Mg3MoN4 (space group Pmn21, orthorhombic) / r²SCAN, of the electrons alone, at long wavelengths / birefringence 0.081 / refractive index 2.209
Ir2SnSi (space group Pmmn) / DFT (r2SCAN) / modulus of rigidity (G) 81 GPa / Young's modulus 214 GPa
Al2SiTe (space group Pna21) / DFT (r2SCAN) / ρ 3.29 g/cm3 / formation energy ΔEcp relative to the most competing phases 44 meV atom⁻¹ / cohesive energy 3.72 eV atom⁻¹
Li2ZnSnSe4 (space group Pc) / hybrid DFT (HSE06) / calculated bandgap energy 2.60 eV; vs experiment: band gap = 2.0 eV (monoclinic)
Ta5N6 (space group P63/mcm, hexagonal) / G₀W₀@r²SCAN / τe at 2 eV (G₀W₀) 3.9 fs / single-shot GW inelastic MFP of excited electrons at 2 eV 1.0 nm / single-shot GW inelastic MFP of excited electrons at 5 eV 0.6 nm / inelastic lifetime τ of 2 eV holes in the G0W0 approximation 9.3 fs / inelastic mean free path (IMFP) of 2 eV holes from G₀W₀ 3.6 nm
Y2O2Se (space group P-3m1) / r²SCAN+rVV10 / modulus of rigidity (G) 69 GPa / Young's modulus 174 GPa
Hf8C4N3 (space group C2/m) / DFT (r2SCAN) / width of the photon-energy interval showing hyperbolic behaviour 0.00 eV / CIE 1976 a,b chroma 11 / lightness L* 74 / redness (a*) -3 / b* component in CIE L*a*b* color space 11 / lowest principal plasma energy 3.61 eV
MnTi2S6 (space group P-3m1, trigonal) / DFT (r2SCAN) / ΔEf -1.26 eV atom⁻¹
Y2Pt (space group Pnma, orthorhombic), (011)-oriented surface / DFT (r2SCAN) / surface energy 1.19 J/m^2
Ag2HgGeSe2S2 (space group C2, monoclinic) / r²SCAN+rVV10 / cell volume per atom 24.3 A^3/atom
NaLuTi2O6 (space group Pmn21, orthorhombic) / DFT (r2SCAN) / κL along the highest-κ direction at 300 K (r2SCAN, BTE) 3.81 W/m-K / increase in κL from natural abundance to isotopically pure at 300 K in r2SCAN 0.46 %
CuWO3F2 (space group P21/m) / r²SCAN+U / modulus of rigidity (G) 48 GPa / Young's modulus 120 GPa